DFT results

Crystal	Symmetry	Functional	Effective mass of electrons [m_0]
TaSbO5	P2/m	MS2	0.29